Calculated properties

Crystal	Space group	Theory	Result
orthorhombic CaZrO3	Pnma	GGA-PBE	m_h* (harmonic average over directions) 0.887 mₑ
ordered In0.4Ga0.2Al0.4As	R3m, no. 160	PBEsol+D3(BJ)	m_h* (harmonic average over directions) 0.091 mₑ
ordered MgSi0.25Ge0.75N2	P1, no. 1	GGA-PBEsol	m_h* (harmonic average over directions) 1.742 mₑ; formation energy referenced to the Pna21 phases of MgGeN2 and MgSiN2 3.398 meV/atom
LaYGe2O7	C2, no. 5	GGA-PBE	m_h* (harmonic average over directions) 2.024 mₑ